Calculated properties

1. amorphous mixed oxide of indium, gallium and zinc in the atomic proportions 3:1:2, Zn atom (bonded to 5 O; 3.75 Å from the defect) at an O vacancy holding two H (charge 0; as two H on metals; the missing O was bonded to 2 In, 1 Ga and 1 Zn; nearest metals In at 2.0 Å, In at 2.2 Å, Ga at 2.3 Å, Zn at 2.8 Å and Ga at 3.3 Å): HSE06 on r2SCAN geometries (remark: such values missed their lab check; a learned potential made the glass; includes a lasting rearrangement of the glass) quadrupole coupling C_Q of ⁶⁷Zn 17.0 MHz
2. the aqueous cleavage of the Si-C bond of Si(OH)3-CH3 (a cluster model of a low-k organosilicate) by acid hydrolysis with H3O⁺, 6 further explicit waters, etchant at 1 mol/L, dissociative path: ωB97M-V/SMD//B3LYP-D4 (remark: this method missed its lab check; probably too high, as the hydronium must stay beside the bond) Gibbs energy of the reactant complex relative to the separated reactants (25 °C) 21.0 kJ/mol, Gibbs energy of the first transition state relative to the separated reactants (Si-C breaks and H transfer, 25 °C) 172.5 kJ/mol, Gibbs energy of the first intermediate relative to the separated reactants (with the bond broken and nothing in its place, 25 °C) 137.8 kJ/mol, Gibbs energy of the second transition state relative to the separated reactants (H transfer, 25 °C) 139.7 kJ/mol, Gibbs energy of the second intermediate relative to the separated reactants (with the bond broken and nothing in its place, 25 °C) 127.2 kJ/mol, Gibbs energy of the product complex relative to the separated reactants (25 °C) -63.5 kJ/mol
3. O vacancy with added OH near the Si4O5N2/Si(001) interface, 0.3 Å deep in a-Si4O5N2, measured from interface 1: HISS (remark: one site in one model; a lower structure may be missing; a nearby site is lower; a lower state of another sort isn't counted; its depth differs with its charge; not checked against measurements) binding energy (positive if bound) relative to a free OH radical (Fermi level at the VBM of Si) 3.88 eV
4. aqueous cleavage of the Si-H bond of Si-H on the dimer of a nine-atom cage cut from Si(100) and capped with H (a cluster model of silicon) by HF2⁻ with NH4⁺, with 3 extra water molecules treated explicitly, 1 mol L⁻¹ preassembled etchant, via an associative pathway: ωB97M-V/C-PCM//B3LYP-D4 (remark: this method missed its lab check) Gibbs energy of the reactant complex relative to the separated reactants (25 °C) 35.8 kJ/mol, Gibbs energy of the intermediate relative to the separated reactants (adduct, 25 °C) 71.9 kJ/mol, Gibbs energy of the second transition state relative to the separated reactants (Si-H breaks and H transfer, 25 °C) 121.8 kJ/mol, Gibbs energy of the product complex relative to the separated reactants (25 °C) 5.3 kJ/mol
5. Si(100)-(2×1):H with one H per dimer atom, etch step (*Si)2(*SiH)SiH + F2(g) → (*Si)(*SiH)SiHF + *SiF (F2 breaking the Si-Si back bond; doped with P; P in place of a subsurface Si, two bonds from the site), A_cell = 1.18 nm²: rev-vdW-DF2//r2SCAN+rVV10 (remark: not checked against measurements; a state is metallic, and so sensitive to the k-mesh; for very heavy doping, and the dopant's effect is uncertain by about 0.1 eV) reaction energy (from the separated reactants to the product) -6.49 eV
6. threefold-coordinated Ga atom with one dangling bond and three N neighbours, near the interface between HfO2 and GaN(0001), 0.7 Å into the GaN from interface 1, the Ga face, (0001), of GaN against HfO2, total charge 0, reaction: Ga• + H2O → Ga-OH + H: HSE06 (remark: one path at one site in one model; the end was held apart, and is no minimum; the released atom ends up bonded, not free; not checked against measurements) energy of the final state relative to the neutral dangling bond alone and H2O in the gas 0.59 eV
7. splitting of MoO2(CH3)I* into co-products MoO2I* and CH3* on the (111) face of molybdenum: harmonic transition-state theory on RPBE//rev-vdW-DF2 log10 of the forward rate constant in s⁻¹ (200 °C) 13.0, log10 of the forward rate constant in s⁻¹ (300 °C) 13.1, log10 of the forward rate constant in s⁻¹ (400 °C) 13.1
8. rupture of the Si-O bond between SiF3 and OAl(OH)3 in the monoanionic Al silicate cluster by H3PO4 in water, 3 extra explicit H2O, [etchant] = 1 M, associative pathway: ωB97M-V/SMD//B3LYP-D4 (remark: this method missed its lab check; includes the metal's uptake of water; the metal may hold too few waters; forms with a further bridge, which can be much lower, were left out) Gibbs energy of the fourth transition state relative to the separated reactants (H transfer, 25 °C) -1.0 kJ/mol, Gibbs energy of the fourth intermediate relative to the separated reactants (adduct, 25 °C) -3.5 kJ/mol, Gibbs energy of the fifth transition state relative to the separated reactants (Si-O breaks, 25 °C) 27.7 kJ/mol, Gibbs energy of the product complex relative to the separated reactants (25 °C) -1.4 kJ/mol
9. cyclo[C(CH2CH3)(O)CHCHCHCH]_ad + O_ad → cyclo[C(CH2CH3)(O)CHCCHCH]_ad + OH_ad on the (100) surface of Ir: rev-vdW-DF2 (remark: this method missed its lab check; the barrier may be too low, as DFT didn't follow the whole path) activation barrier from the separately adsorbed reactants 1.28 eV
10. Pca2₁ ZrO2 with La on 6.25% and Nb on 6.25% of the cation sites, biaxially strained (0%) (001) film, single Zr28La2Nb2O64 SQS, coherent polarization reversal through the tetragonal structure: GGA-PBEsol (remark: not checked against measurements) switching barrier 23.5 meV per formula unit, energy of the reversed state relative to the start, with the dopants left in place -5.8 meV per formula unit, spontaneous polarization (half the charge switched along c) 51.4 μC/cm²
11. gas-phase insertion TaH3Cp2 + SiHCl → TaH2(SiH2Cl)Cp2: transition-state theory with Eckart tunneling on PBE0-D3(BJ)//ωB97X-D3(BJ) (remark: the same calculation in ωB97M-V missed its lab check on rates; in ωB97M-V at 300 °C it's limited by collisions, so only an upper bound; overstated, as the saddle lies below the reactants; may be far slower at low pressure) log10 of the rate constant in cm³ molecule⁻¹ s⁻¹ (100 °C, high-pressure limit) -9.5, log10 of the rate constant in cm³ molecule⁻¹ s⁻¹ (200 °C, high-pressure limit) -9.5, log10 of the rate constant in cm³ molecule⁻¹ s⁻¹ (300 °C, high-pressure limit) -9.4, log10 of the rate constant in cm³ molecule⁻¹ s⁻¹ (400 °C, high-pressure limit) -9.4
12. α-quartz SiO2 (P3221), As on Si's site next to a vacancy of Si, in its lowest form at each charge: DD-r2SCAN (remark: the supercell may bias an open shell's anisotropy; depends on the cell's size; not checked against measurements) lowest principal value of the elastic dipole (positive if it expands the crystal) (charge 0) -24.1 eV, middle principal value of the elastic dipole (positive if it expands the crystal) (charge 0) 4.3 eV, highest principal value of the elastic dipole (positive if it expands the crystal) (charge 0) 12.4 eV
13. P_Si close to the HfO2–Si(001) interface, 8.5 Å below the upper HfO2/Si(001) interface (interface 1), in the Si: TASK (remark: one site in one model; shallow levels aren't counted) stable charge across the gap of Si 1 e
14. reaction MoCl5(g) + 3/2 Si3H8(g) → MoSi2(s) + 5/2 SiCl2(g) + 6 H2(g): optB88-vdW//rev-vdW-DF2 (remark: this method missed its lab check, putting depositions too far uphill) electronic reaction energy -1.27 eV, reaction free energy with each gas at 1 bar (200 °C) -4.81 eV, reaction free energy with each gas at 1 bar (300 °C) -5.47 eV, reaction free energy with each gas at 1 bar (400 °C) -6.13 eV
15. HfO2 (Pca21), W on Hf's site, charge +1, spin 1/2, about C1 symmetry, nucleus: O with 1 W at 2.06 Å and 3 Hf at 2.16 to 2.30 Å, 2.06 Å from the atom with the most spin: HSE06 (remark: the electron may be partly the host's own) isotropic ¹⁷O hyperfine coupling a 0.76 MHz, axial ¹⁷O hyperfine coupling b (A∥ = a + 2b) -4.85 MHz, quadrupole coupling eQVzz/h of ¹⁷O -2.22 MHz, field-gradient asymmetry η 0.77, net spin on the atom (in its Voronoi cell) 0.038 electrons, net p spin on the atom (in its PAW sphere) 0.011 electrons
16. an adatom of In on free-standing monolayer 1T-HfSe2: rev-vdW-DF2 (remark: depends on the cell's size; not checked against measurements) binding energy of the free neutral atom to the sheet (positive if bound) 2.27 eV
17. amorphous mixed oxide of indium, gallium and zinc in the atomic proportions 1:4:1, O atom (bonded to 3 Ga at 1.86 to 1.96 Å), pristine, quenched model 7: LAK on r2SCAN geometries (remark: such values missed their lab check; a learned potential made the glass) quadrupole coupling C_Q of ¹⁷O 6.24 MHz
18. α-Al2O3 (R-3c), C on O's site, net spin 1 μB at charge +5 and 0 μB at charge +4, in a metastable form at charge +4: DD-r2SCAN (remark: it has rearranged away from the named sites; one charge is never the lowest (negative U); the same atoms are lower as another defect; an unsure charge correction; such values missed their lab check) relaxation energy (charge +5, from the geometry of charge +4) 2.26 eV, Huang Rhys factor (charge +5, from the geometry of charge +4) 42, effective phonon energy (charge +5, along the +5/+4 configuration coordinate) 49 meV, relaxation energy (charge +4, from the geometry of charge +5) 2.58 eV, Huang Rhys factor (charge +4, from the geometry of charge +5) 39, effective phonon energy (charge +4, along the +5/+4 configuration coordinate) 62 meV
19. the reaction Rh(acac)(CO)* → Rh(CO)* + acac* on Rh(100), acac: acetylacetonate: rev-vdW-DF2 Rh-O distance in the transition state (breaking bond) 3.12 Å, magnitude of the transition state's imaginary frequency (rigid slab) 61 cm-1, net Bader charge on the adsorbate in the transition state -0.95 e, zero-point correction to the forward barrier -0.03 eV
20. the reaction RuCl2(CO)3* → RuCl(CO)3* + Cl* on Ru(0001) precovered with 3.9 CH3 per nm², 1.02 nm² cell: rev-vdW-DF2 (remark: this method missed its lab check on clean surfaces' barriers; it may split as it lands) activation barrier from the adsorbed reactant 0.08 eV
21. Cu(Me-amd) adsorbed on Al-terminated θ-CuAl2(001) precovered with 6.2 C2H5 per nm², 1.46 nm² cell, Me-amd: N,N'-dimethylacetamidinate: RPBE//rev-vdW-DF2 (remark: the same calculation in rev-vdW-DF2 missed its lab check on clean surfaces; the surface itself rearranges; the layer rearranges into a higher form than its reference, and a lower one may exist; the layer has a lower arrangement that the search missed) adsorption energy (negative if bound) 0.14 eV
22. ZnS in the cubic F-43m structure with 3.12% of the Zn atoms replaced by Al (8.0×10²⁰ cm⁻³), periodic dopants in charge state q = 0, undoped lattice parameters from r2SCAN, w/o SOC: r²SCAN (remark: the same calculation in HSE06 missed its lab check) rise of the absorption edge (undoped host with as many electrons in rigid bands) 1.116 eV, optical effective mass (undoped host with as many electrons in rigid bands) 0.455 m_e, unscreened plasma energy (undoped host with as many electrons in rigid bands) 1.56 eV
23. CoSi2 (cobalt disilicide) (#225), substitutional zinc impurity at the silicon site (ZnSi), chemical potentials bounded by the elemental phases or spontaneous vacancy formation, competing compounds not considered: PBEsol on r2SCAN geometries (remark: not checked against measurements) solution energy (Co-rich, Zn from bulk Zn) 0.58 eV, solution energy (Si-rich, Zn from bulk Zn) 1.45 eV
24. antipolar o-HfO2 (Pbca) with 12.5% Eu cation substitution compensated by 3.12% vacancies on the O sublattice, zero stress, one Hf28Eu4O62 special quasirandom structure (SQS): GGA-PBEsol (remark: not checked against measurements) shortest edge of the pseudocubic cell 5.052 Å, middle edge of the pseudocubic cell 5.118 Å, longest edge of the pseudocubic cell 5.253 Å
25. bare Cu2O(111), reaction CuCl(CO)* + CO(g) → CuCl(CO)2* at a top Cu atom (originally bonded to 1 O), 1.24 nm² cell: RPBE//r2SCAN+rVV10 (remark: not checked against measurements; a state may be metastable; its electronic state is in doubt) reaction energy of the ligand's uptake -0.30 eV
26. TiC (Fm-3m), Os migration by the vacancy mechanism, on C's site, paired with a vacancy of C: RPBE on r2SCAN geometries (remark: not checked against measurements) solute-vacancy binding energy (positive if they attract) 0.70 eV
27. amorphous Ta2O5 with 4.7 OH per nm², N atom (in C4H12N2Ti; bonded to 2 C and Ti; one of 2 alike) of the adsorbed product of the step O-H* + O-Ti(NMe2)3* → (O)2Ti(NMe2)2* + HNMe2 (earlier: Ti(NMe2)4 binds at O-H and loses NMe2 as HNMe2), coverage 0.79 per nm²: r2SCAN ΔSCF on r2SCAN+rVV10 geometries (remark: its lab check passed, but had no case like this; one small patch, and a learned potential made the glass; the surface is metastable, as it has a lower form; the product may have lower forms) core-level N 1s binding energy (from the vacuum level of the adsorbate-free surface, calibrated to one measured line) 402.32 eV
28. germanium dangling bond back-bonded to three germanium atoms near the interface of HfO2 with Ge(001), 0.6 Å into the Ge from interface 1, the upper (001) face of Ge against HfO2, total charge +1, reaction: Ge-H → bare Ge + H in a nearby bond: HISS (remark: one path at one site in one model; a route with other bond changes is lower; an end point may not be fully relaxed; may include a change elsewhere in the stack; more than one step, with one saddle converged; not checked against measurements) energy of the transition state relative to the neutral passivated site alone and a hole at the valence edge of Ge 2.06 eV
29. AlSb (space group F-43m) doped with 5.4×10²⁰ cm⁻³ Ge occupying 3.12% of the Al sublattice, neutral dopants in a periodic supercell, lattice constants fixed at the undoped r2SCAN+rVV10 values, without SOC: LAK on r2SCAN geometries (remark: not checked against measurements) band velocity relative to the undoped band's (corrected for the array's band folding, conduction band, at the level that one electron per dopant would reach) 0.99, spectral weight kept by the unfolded band (conduction band, at the level that one electron per dopant would reach) 79 %, share of the band on Ge (conduction band, at the level that one electron per dopant would reach) 3.7 %, share of the band on the replaced atom before doping (conduction band, at the level that one electron per dopant would reach) 1.3 %
30. HfF4 (-111), reaction Hf* + 4 F* + 2 SiCl4(g) → Hf vacancy + HfF2Cl2(g) + 2 SiFCl3(g) at a top Hf atom (originally bonded to 6 F), 1.78 nm² slab cell: RPBE//r2SCAN+rVV10 (remark: r2SCAN+rVV10 missed its lab check on which materials etch) overall reaction energy per atom removed 0.67 eV
31. substitutional Co on Ru sites at the RuAl(110)/3C-SiC(111) interface (Si-terminated SiC), one impurity atom per 1.64 nm², near-coincidence match of 13:20 surface cells, in-plane rotation 16.1°, misfit accommodated by straining SiC 0.8% and -1.3%: r²SCAN (remark: this method missed its lab check; an idealized interface, with no sites tried inside the SiC; includes a transfer of charge that parted faces wouldn't have) Rice-Wang change in the work of separation per solute atom (negative if embrittling) (solute on the SiC fracture surface) 1.00 eV, change in the work of separation per area (solute on the SiC fracture surface) 0.10 J/m²
32. β-Si3N4(0001) with 6.0 NH2/nm² and 6.0 NH/nm², loss peak (mostly the symmetric N-H stretch of weakly hydrogen-bonded NH2 bonded to Hf and Si) in the infrared difference spectrum (after less before, reacting groups only, field normal to the surface, 20 cm-1 line width) of the step N-HfCl(NH2)2* + NH3 → N-Hf(NH2)3* + HCl (earlier: HfCl4 binds at N-H and loses Cl as HCl, then NH3 replaces the grafted group's Cl with NH2, releasing HCl (twice)), 1.5 nm² per periodic cell: r2SCAN+rVV10 (remark: such values missed their lab check in r2SCAN+rVV10; the product may have lower forms) harmonic wavenumber 3388 cm-1